{"compound": "KTl2YBr6", "space_group": "R3", "method": "r2SCAN+rVV10", "electron mass (in the ab plane) [m_e]": 2.8, "electron mass (along c) [m_e]": 1.2}
{"compound": "Fr2CrSe2", "space_group": "Ibam", "method": "r2SCAN+rVV10", "electron mass (along c) [m_e]": 3.4, "electron mass (along a) [m_e]": 14}
{"compound": "Tl2AgF8", "space_group": "C2/m", "method": "DFT (r2SCAN)", "electron mass (at 8° from the normal to the bc plane) [m_e]": 1.6, "electron mass (along b) [m_e]": 2.8, "electron mass (at 8° from c) [m_e]": 3.2}
{"compound": "C15H15MnN4O5", "space_group": "P-1", "method": "r2SCAN+rVV10", "electron mass (at 26° from [110]) [m_e]": 7.8, "electron mass (at 12° from [1−10]) [m_e]": 8.5, "electron mass (at 10° from the normal to the ab plane) [m_e]": 28}
{"compound": "C13H13NO3", "space_group": "P21", "method": "r2SCAN+rVV10", "electron mass (along b) [m_e]": 2.2}
{"compound": "La2Ti3O9", "space_group": "P21", "method": "DFT (r2SCAN)", "electron mass (along b) [m_e]": 0.84}
{"compound": "reppiaite (Mn5V2O8(OH)4)", "method": "r2SCAN+U", "electron mass (at 25° from [10−1]) [m_e]": 10, "electron mass (at 7° from [101]) [m_e]": 19}
{"compound": "ordered Cs0.5Rb1.5AuP", "space_group": "Pm", "method": "r2SCAN+rVV10", "electron mass (along b) [m_e]": 0.22, "electron mass (at 12° from a) [m_e]": 0.52, "electron mass (at 12° from the normal to the ab plane) [m_e]": 0.63}
{"compound": "ordered Cs1.5Li0.5PuSe3", "space_group": "C2/m", "method": "r2SCAN+rVV10", "electron mass (along a) [m_e]": 4.2, "electron mass (along b) [m_e]": 5.0}
{"compound": "Ta9O21(AsO4)", "space_group": "I-4", "method": "DFT (r2SCAN)", "electron mass (in the ab plane) [m_e]": 0.85, "electron mass (along c) [m_e]": 2.1}
{"compound": "rhombohedral BN", "method": "r2SCAN+rVV10", "electron mass (in the ab plane) [m_e]": 0.43, "electron mass (along c) [m_e]": 0.77}
{"compound": "Rb2Mg3Br8", "space_group": "C2/m", "method": "r2SCAN+rVV10", "electron mass (at 4° from c) [m_e]": 0.39, "electron mass (across that direction) [m_e]": 0.36}
{"compound": "Cs4Au2BiSb", "space_group": "Amm2", "method": "r2SCAN+rVV10", "electron mass (along c) [m_e]": 0.44, "electron mass (along a) [m_e]": 0.86, "electron mass (along b) [m_e]": 1.4}
{"compound": "TlMnBr2Cl", "space_group": "P4/mmm", "method": "r2SCAN+U+rVV10", "electron mass (in the ab plane) [m_e]": 0.40, "electron mass (along c) [m_e]": 0.30}
{"compound": "Sr2YUS6", "space_group": "P21/c", "method": "r2SCAN+rVV10", "electron mass (along c) [m_e]": 2.9, "electron mass (along b) [m_e]": 3.0}
{"compound": "Sr2H3Cl", "space_group": "P-3m1", "method": "DFT (r2SCAN)", "electron mass (in the ab plane) [m_e]": 0.67, "electron mass (along c) [m_e]": 0.45}